Simulation summary

| compound | case | theory | remark | number of ruptured slab bonds left unhealed between the remaining atoms after relaxation | number of new bonds in the slab between the atoms that remain, after relaxing |
|---|---|---|---|---|---|
| amorphous SiO2 with 2.1 OSiMe3 and 2.1 OH per nm² | one impact of a neutral 25 eV Ar atom, incident along the normal, aimed at a point 0.1 Å from the highest Si atom, on a line that passes 1.55 Å from H 1.8 Å above the top and 1.67 Å from H 1.9 Å above the top, slab at 0 K | r2SCAN molecular dynamics | not checked against measurements; a longer run might end differently; one trajectory, not a mean; a learned potential made the glass | 0.00 | 0.00 |